* Ru at the Σ9 (114)[1-10] symmetric tilt grain boundary in fcc Cu, substituting for Cu 3.6 Å from the boundary plane, one solute atom per 1.08 nm²: r2SCAN meta-GGA (remark: this method missed its lab check) segregation energy ΔE_seg from a bulk Cu substitutional site (negative if bound) -0.05 eV
* 3C-SiC (space group F-43m), Ti on C's site, charge +1, 1 unpaired electron, Ti relaxed off the site, like an interstitial beside a vacancy, no free-carrier scattering, 1e20 defects/cm³: PBEsol (partly with r2SCAN force constants) + T-matrix and Boltzmann transport (remark: the same calculation in r2SCAN missed its lab check on dopants that give free carriers; leaves out scattering by the defect's spin or reorientation; from a small supercell, whose images affect the defect strongly; sensitive to a small gap between the defect's levels) mode-averaged phonon scattering rate at 2 THz due solely to defect-induced mass disorder 0.13 ns⁻¹, mode-averaged phonon scattering rate at 3 THz due solely to defect-induced mass disorder 0.82 ns⁻¹, mode-averaged phonon scattering rate at 4 THz due solely to defect-induced mass disorder 3.4 ns⁻¹, mode-averaged phonon scattering rate at 6 THz due solely to defect-induced mass disorder 42 ns⁻¹, mode-averaged phonon scattering rate at 8 THz due solely to defect-induced mass disorder 84 ns⁻¹, mode-averaged phonon scattering rate at 12 THz due solely to defect-induced mass disorder 38 ns⁻¹
* Si (001) (2×1 phase, H-capped elsewhere), band of the antisymmetric Ge-H stretch of GeH2 bonded to two Ge (one mode per cell) at the reacting site after the step Ge2H6(g) → Ge2H5* + H* (at the two atoms of one dimer (bare Ge and bare Ge)), cell area 2.4 nm²: r2SCAN+rVV10 (remark: the product may have lower forms) avg. bond length (stretching bonds) 1.532 Å, Cartesian interatomic force constant along the bond 15.6 eV/Å²
* amorphous GaZnO_x (Ga/Zn = 1/2), Ga atom (bonded to 4 O at 1.86 to 1.89 Å), defect-free quenched configuration #3: r2SCAN meta-GGA (remark: such values missed their lab check; a learned potential made the glass) gallium-71 quadrupolar coupling C_Q -3.9 MHz, quadrupolar asymmetry 0.16
* reaction Al(CH3)2Cl* → Al(CH3)Cl* + CH3* on Al-terminated γ-TiAl(110) precovered with 8.8 Cl per nm², surface cell area 1.37 nm²: RPBE//rev-vdW-DF2 (remark: the layer has a lower arrangement that the search missed; the barrier may be far too high, as the path may not begin at the reactant's lowest pose; the saddle has no imaginary mode on a rigid slab; the surface itself rearranges; counts from the reactant's rearranged layer; the top may be too high, as its layer is in a higher form than the reactant's; the search may have missed a lower arrangement of the layer; may include a further rebuilding of the surface; the layer is metastable; the saddle is mainly another motion than the bond's breaking; it binds differently on the clean surface) coverage-induced shift of the transition-state energy from its clean-surface value, both relative to the gas phase 4.01 eV
* wurtzite GaN (space group P63mc), Fe_Ga-S_N, charge +1, spin 5/2, about C3v symmetry, nucleus: Ga with 4 N at 1.94 to 1.96 Å, 3.23 Å from the atom with the most spin, mean of 6 alike: HSE06 hybrid DFT (remark: the isotropic part lacks core polarization) ⁶⁹Ga principal hyperfine coupling constant (smallest in magnitude) 5.93 MHz, ⁶⁹Ga principal hyperfine coupling constant (second largest in magnitude) 6.60 MHz, largest-magnitude principal value of the ⁶⁹Ga hyperfine tensor 9.67 MHz
* Al(C2H5)F2* on Al-terminated Ni2Al3(10-11): optB88-vdW//rev-vdW-DF2 (remark: the same calculation in rev-vdW-DF2 missed its lab check) adsorbate binding energy (negative = attractive) -2.48 eV, formation energy taking Al(s), CH4(g), HF(g) and H2(g) as the reference states -4.03 eV
* substitutional As on the Al site near the interface of Al2O3 on cation-terminated In0.5Ga0.5As(001), 3.2 Å into the amorphous Al2O3 from interface 1, the upper cation-terminated (001) face of In0.5Ga0.5As against Al2O3, at a site bonded to 4 O: HISS (remark: one site in one model; not converged with the cell's size; the same calculation in HSE06 missed its lab check) +2/0 trap level above the In0.5Ga0.5As valence band edge 0.09 eV
* monoclinic HfO2 (space group P21/c), Mg on Hf's site, charge +1, 1 unpaired electron: DFT (PBEsol) (remark: rough, as a distortion around the defect is nearly unstable) Mg–O stretching force constant for the nearest O atom 5.9 eV/Å², Mg–O stretching force constant for the 2nd to 3rd nearest O atoms 2.9 eV/Å², bond-stretching force constant k between Mg and its 4th closest O atom 1.9 eV/Å², bond-stretching force constant k between Mg and its 5th closest O atom 0.5 eV/Å², bond-stretching force constant k between Mg and its 6th closest O atom -0.2 eV/Å², bond-stretching force constant k between Mg and its 7th closest O atom 0.7 eV/Å²
* Al3GaP4 (space group P-43m), Co_i defect, atomically ordered alloy, each species in equilibrium with its pure elemental phase: HSE06 hybrid DFT (remark: a lower state may be missing; a hybrid suits this metal reservoir poorly; not checked against measurements) formation energy with the Fermi level at midgap 0.80 eV, defect charge state q (E_F at midgap) 1 e, formation energy at the VBM for charge state +1 -0.35 eV, formation energy at the VBM for charge state 0 1.73 eV
* amorphous In-Ga-Zn-O (In:Ga:Zn = 1:4:1), O atom (bonded to 1 In and 2 Ga; to 2 Ga and 1 Zn without the defect; 2.50 Å from the defect) at an O vacancy holding one H (charge +1; as H on metal; the missing O was bonded to 1 In and 2 Ga; nearest metals Ga at 2.0 Å, In at 2.1 Å, Ga at 2.2 Å, Ga at 3.1 Å and In at 3.6 Å): r2SCAN meta-GGA (remark: not checked against measurements; a learned potential made the glass; without the cell's charged background, about 0.2 eV higher per unit of positive charge; with the core hole its sign may differ) initial-state O 1s core-level binding energy shift relative to the O average in the defect-free film -0.02 eV, O 1s binding energy shift in the initial-state approximation, relative to the same atom without the defect 0.00 eV
* BN, lattice N atom given an initial recoil energy, hexagonal BN structure, atom with 3 B neighbours, 192 atoms at 0 K, lattice from r2SCAN+rVV10, recoil direction [0 -1 1 0.32] (63° from a bond), passing 1.2 Å from the B atom 2.6 Å along the path, one run with a 24.8 eV recoil: RPBE on r2SCAN geometries (remark: not checked against measurements) trajectory's peak potential energy above that of the defect-free crystal 19.08 eV
* wurtzite Zn0.67Mg0.33O with S on 2.08% of the anion sites, stress-free, one quasi-random Zn32Mg16O47S cell, uniform polarization reversal through the layered hexagonal structure: DFT-LDA (remark: not checked against measurements) ferroelectric switching barrier 67.9 meV per formula unit, E_reversed − E_initial (dopants fixed in place) 8.5 meV per formula unit, ferroelectric polarization P_s along c, half of the total reversal 2P_s 83.5 μC cm⁻²
* Si vacancy with added H near the interface of SiO2 on Si(001) (model 2), 2.7 Å from interface 1 on the Si side: HSE06 hybrid DFT (remark: one site in one model) net spin moment, q = 0 1 μ_B, distance from the H atom to its nearest bonded neighbor, Si, in the 0 charge state 1.505 Å, intrinsic atomic orbital (IAO) partial charge of H in charge state 0 -0.09 e, highest Hirshfeld atomic spin density, on Si, q = 0 0.46 μ_B
* vacancy-compensated Ag-doped Hf0.5Zr0.5O2 (monoclinic, P21/c) with 6.25% Ag on cation sites and 4.69% vacancies on O sites, fully relaxed, single Hf15Zr15Ag2O61 SQS: r2SCAN+rVV10 (remark: not checked against measurements) Hill-averaged bulk modulus 187 GPa, G_H 86 GPa
* Ge4SeS3 (space group P-1), Cr_i defect, alloy with an ordered atomic arrangement: DD-RSH-CAM (remark: a lower state may be missing; a less sure level; less sure for a partly filled d or f shell; this method missed its lab check) (2+/+) defect level above the top of the valence band 0.76 eV, (2+/+) defect level below the bottom of the conduction band 0.81 eV
* a C dangling bond (backed by three Si) near the interface of SiO2 on the polar faces of 4H-SiC (model 3), 0.8 Å into the 4H-SiC from interface 2, the C face, (000-1), of 4H-SiC against SiO2, total charge 0, reaction: C-H → bare C + H on a nearby anion: RPBE (remark: one path at one site in one model; the same calculation in HSE06 missed its lab check) E_TS − E_IS 2.86 eV
* amorphous InZnO_x (In/Zn = 1/5), Zn atom (bonded to 4 O at 1.96 to 2.06 Å), defect-free quenched configuration #3: r2SCAN meta-GGA (remark: such values missed their lab check; a learned potential made the glass) ⁶⁷Zn quadrupolar coupling constant C_Q -11.0 MHz, quadrupolar asymmetry 0.63
* reaction N2H4* → 2 NH2* on Ru(10-15) precovered with 2.2 tmm per nm², 1.35 nm² cell, tmm: trimethylenemethane: RPBE//rev-vdW-DF2 (remark: the layer has a lower arrangement that the search missed; counts from the reactant's rearranged layer; the search may have missed a lower arrangement of the layer; any barrier to entering the layer is left out) transition-state energy referenced to the vapour-phase reactant -0.49 eV
* gas-phase dissociative ionization e⁻ + Y(iPr)Cl2 → Y(iPr)Cl + Cl⁺ + 2 e⁻: CCSD(T)//ωB97X-D3(BJ) (remark: not checked against measurements) thermochemical reaction threshold ΔE(0 K) 18.29 eV
* pristine (-111) facet of m-ZrO2, surface Zr atom (bonded to 7 O, and to S of the adsorbate; 1.5 Å below the adsorbate-free surface's top heavy atom) beside reacted MeSH (split into CH3S (on Zr) and H (on O)), adsorbate coverage of 0.75 per nm²: HSE06 ΔSCF on r2SCAN+rVV10 geometries (remark: its lab check passed, but had no case like this; other products may be lower; less sure for a transition metal in a compound) ΔE_B(Zr 3d5/2) relative to the substrate line 0.03 eV
* perovskite BaTiO3 with 1 Al for Ti and 1 Nb for Ti in 8 formula units, lowest arrangement found, stress-free, space group Cm, pseudocubic axes a ≤ b ≤ c: r2SCAN+rVV10 (remark: not checked against measurements; includes local shifts around the defects) site-averaged Ti polar displacement δ_a 0.064 Å, avg. Ti polar shift ∥ b 0.064 Å, mean Ti polar displacement along the c axis 0.103 Å
* bare iridium (111) substrate, loss peak (mostly the umbrella of CH3 bonded to C) in the infrared difference spectrum (after less before, reacting groups only, field normal to the surface, 20 cm-1 line width) of the step ZnEt* → Zn* + Et* (earlier: ZnEt2 dissociates at its bond to Et), cell area 1.0 nm²: r2SCAN+rVV10 (remark: such values missed their lab check in r2SCAN+rVV10; noisy force constants; the product may have lower forms) vibrational frequency in the harmonic approximation 1389 cm-1
* amorphous In-Ga-Zn-O (In:Ga:Zn = 2:3:1), Ga atom (bonded to 5 O; 3.73 Å from the defect) at an O vacancy holding one H (charge -1; as H on metal; the missing O was bonded to 2 In, 1 Ga and 1 Zn; nearest metals In at 1.7 Å, Zn at 2.2 Å, Ga at 2.3 Å, In at 3.1 Å and Ga at 3.4 Å): r2SCAN meta-GGA (remark: such values missed their lab check; a learned potential made the glass; it may ionize in a larger cell; metals trap two of the electrons, and in HSE06 such forms are almost never as stable as charge +1) gallium-71 quadrupolar coupling C_Q 12.9 MHz, quadrupolar asymmetry 0.57
* alpha-quartz SiO2 (space group P3221), C_Si-H_i, M_tot = 0 μ_B at q = +1, M_tot = 1 μ_B at q = 0, metastable state at q = 0: HSE06 + one-dimensional multiphonon theory (remark: one charge is never the lowest (negative U); one vibration describes it poorly; depends on where the coupling is taken; such values missed their lab check badly, and real capture can be far faster) direct NMP hole capture cross section, 300 K, charge state 0 9.1e-22 cm², direct NMP hole capture cross section, 150 K, charge state 0 7e-22 cm², direct NMP hole capture cross section, 450 K, charge state 0 2.4e-21 cm², hole capture coefficient C_p at room temperature by direct multiphonon capture, initial charge state 0 5.2e-15 cm³/s, activation energy of the hole capture cross section near 300 K for charge state 0 0.04 eV
* N3≡Si• dangling bond near the Si3N4/Al0.25Ga0.75N polar-face interfaces, 5.1 Å into the amorphous Si3N4 from interface 2, the N face, (000-1), of Al0.25Ga0.75N against Si3N4, total charge 0, reaction: among the atoms of Si-H + NH3, a step that breaks Si-H, Si-H and N-H and forms Si-H, Si-H and H-N: RPBE (remark: one path at one site in one model; not checked against measurements) energy of the initial state with respect to a lone neutral passivated site and a free NH3 molecule 1.34 eV, final-state energy relative to the isolated neutral passivated site and gas-phase NH3 1.34 eV
* amorphous In-Ga-Zn-O (In:Ga:Zn = 1:1:2), In atom (bonded to 5 O; 2.75 Å from the defect) at interstitial H (charge -1; as H on metal; nearest metals Zn at 1.7 Å, In at 2.0 Å, In at 2.8 Å, Zn at 3.1 Å and Ga at 3.4 Å): LAK on r2SCAN geometries (remark: such values missed their lab check, which had only other elements; a learned potential made the glass; usually not the lowest form at this charge; the sign means little, as η is near 1) ¹¹⁵In quadrupolar coupling constant C_Q -210 MHz
* HfZrO4 (space group Pc), Y on Zr's site next to a vacancy of O, on the O site with 1 Hf + 2 Zr neighbours at a mean 2.11 Å, net spin 1 μB at charge 0 and 0 μB at charge -1, in a metastable form at charge -1: DD-r2SCAN (remark: the pair isn't bound at some charges; such values missed their lab check) E_em for electron capture at q = 0 (vertical, if radiative) 0.58 eV, vertical optical ionization energy, electron to the conduction band, initial charge state -1 2.39 eV
* the gas-phase ligand exchange Pt(CH3)3Cp + SiH3N(CH3)2 → Pt(N(CH3)2)(CH3)2Cp + SiH3CH3: transition-state theory with Eckart tunneling on ωB97M-V//ωB97X-D3(BJ) (remark: not checked against measurements) common logarithm of the limiting high-pressure reaction probability per collision at 100 °C -33.9, common logarithm of the limiting high-pressure reaction probability per collision at 200 °C -28.4, common logarithm of the limiting high-pressure reaction probability per collision at 300 °C -24.7, common logarithm of the limiting high-pressure reaction probability per collision at 400 °C -22.2
* interstitially incorporated Ni in amorphous AlN, charge state q = +3, electron chemical potential at midgap, average over the cells' most stable sites: HSE06 on r2SCAN geometries (remark: not checked against measurements; a learned potential made the glass; charge or spin leaves the guest in some cells) dissolution energy with respect to a free Ni atom -0.04 eV
* the reaction SiHCl3* → SiHCl2* + Cl* on Co/Si-terminated CoSi(100) precovered with 1.9 (EtCp) per nm², 1.56 nm² cell: r2SCAN+rVV10//rev-vdW-DF2 (remark: the same calculation in rev-vdW-DF2 missed its lab check on clean surfaces' barriers; any barrier to entering the layer is left out; DFT didn't follow the whole path; the slab's lower magnetic state isn't used) transition-state energy referenced to the vapour-phase reactant -0.40 eV
* Al3Cu2 (space group P-3m1), freestanding (10-10) thin film (t = 1.84 nm), 16-atomic-layer slab, Al termination on both surfaces, 300 K, current ∥ [0001]: RPBE on rescaled r2SCAN geometries (remark: not checked against measurements) ballistic conductance normalised to width 9.74 G₀/nm, Sharvin conductance per unit area 0.401 ×10¹⁵ S/m², ballistic conductance per unit area relative to bulk 0.654, CRTA conductivity divided by the bulk value at identical τ 0.426